DFT results

| crystal | space group | system | functional | remark | result |
|---|---|---|---|---|---|
| palmierite-type Ba<sub>3</sub>Nb<sub>2</sub>O<sub>8</sub> | - | under biaxial strain of -1% in the (0001) plane | revTPSS | doubtful | hole eff. mass (directional harmonic avg.) 3.604 m_0 |
| ordered ZnS<sub>0.5</sub>Se<sub>0.5</sub> | R3m, No. 160 | - | PBEsol+D3 | - | hole eff. mass (directional harmonic avg.) 0.293 m_0 |
| Hf<sub>2</sub>SiGeO<sub>8</sub> | Cmmm, No. 65 | - | DFT-PBEsol | - | hole eff. mass (directional harmonic avg.) 1.675 m_0; Voigt–Reuss–Hill shear modulus 126.0 GPa; polycrystalline Young's modulus (Hill) 322.4 GPa; Poisson's ratio ν<sub>H</sub> in the Hill approximation 0.279; longitudinal sound speed in the polycrystalline material 7.297 km s⁻¹ |
| CsS3F | R3m | - | DFT-PBEsol | doubtful | hole eff. mass (directional harmonic avg.) 5.189 m_0 |